First-principles data

HSE06 (partly with r²SCAN force constants) + T-matrix and Boltzmann transport gives an iridium-for-carbon substitution in 4H-carborundum (4H polytype, quasi-cubic (k) C site, charge +1, no free-carrier scattering, 1e20 defects/cm³) (remark: the same calculation in r2SCAN missed its lab check on dopants that give free carriers; the defect's scattering is probably a little low; from a small supercell, whose images affect the defect strongly) a mean phonon scattering rate at 2 THz due solely to defect-induced IFC changes of 0.15 ns⁻¹, a mean phonon scattering rate at 3 THz due solely to defect-induced IFC changes of 1.3 ns⁻¹, a mean phonon scattering rate at 4 THz due solely to defect-induced IFC changes of 120 ns⁻¹, a mean phonon scattering rate at 6 THz due solely to defect-induced IFC changes of 150 ns⁻¹, a mean phonon scattering rate at 8 THz due solely to defect-induced IFC changes of 110 ns⁻¹ and a mean phonon scattering rate at 12 THz due solely to defect-induced IFC changes of 100 ns⁻¹.
r²SCAN + T-matrix and Boltzmann transport predicts that C on O's site in alpha-Al2O3 (space group R-3c) (charge -1, 1 unpaired electron, no free-carrier scattering, 1e20 defects/cm³) (remark: this method missed its lab check on dopants that give free carriers; the defect's scattering is probably a little low; leaves out scattering by the defect's spin or reorientation) has a mean phonon scattering rate at 2 THz due solely to defect-induced IFC changes of 0.11 ns⁻¹, a mean phonon scattering rate at 3 THz due solely to defect-induced IFC changes of 0.56 ns⁻¹, a mean phonon scattering rate at 4 THz due solely to defect-induced IFC changes of 1.9 ns⁻¹, a mean phonon scattering rate at 6 THz due solely to defect-induced IFC changes of 23 ns⁻¹, a mean phonon scattering rate at 8 THz due solely to defect-induced IFC changes of 72 ns⁻¹ and a mean phonon scattering rate at 12 THz due solely to defect-induced IFC changes of 97 ns⁻¹.
HSE06 (partly with r²SCAN force constants) + T-matrix and Boltzmann transport gives titanium in an interstitial position in diamond (carbon) (neutral, 1e20 defects/cm³) (remark: the same calculation in r2SCAN missed its lab check; from a small supercell, whose images affect the defect strongly) a mean phonon scattering rate at 4 THz due solely to defect-induced IFC changes of 0.43 ns⁻¹, a mean phonon scattering rate at 6 THz due solely to defect-induced IFC changes of 2.3 ns⁻¹, a mean phonon scattering rate at 8 THz due solely to defect-induced IFC changes of 8.2 ns⁻¹, a mean phonon scattering rate at 12 THz due solely to defect-induced IFC changes of 62 ns⁻¹, a mean phonon scattering rate at 16 THz due solely to defect-induced IFC changes of 240 ns⁻¹ and a mean phonon scattering rate at 24 THz due solely to defect-induced IFC changes of 230 ns⁻¹.
HSE06 (partly with r²SCAN force constants) + T-matrix and Boltzmann transport gives an iron-for-indium substitution in IGZO (space group R3m) (ordered model, neutral, 5 unpaired electrons, 1e20 defects/cm³) (remark: the same calculation in r2SCAN missed its lab check; leaves out scattering by the defect's spin or reorientation; the real, disordered material conducts heat much less well) a mean phonon scattering rate at 0.5 THz due solely to defect-induced IFC changes of 0.0022 ns⁻¹, a mean phonon scattering rate at 1 THz due solely to defect-induced IFC changes of 0.035 ns⁻¹, a mean phonon scattering rate at 1.5 THz due solely to defect-induced IFC changes of 0.18 ns⁻¹, a mean phonon scattering rate at 2 THz due solely to defect-induced IFC changes of 0.54 ns⁻¹, a mean phonon scattering rate at 3 THz due solely to defect-induced IFC changes of 14 ns⁻¹ and a mean phonon scattering rate at 4 THz due solely to defect-induced IFC changes of 24 ns⁻¹.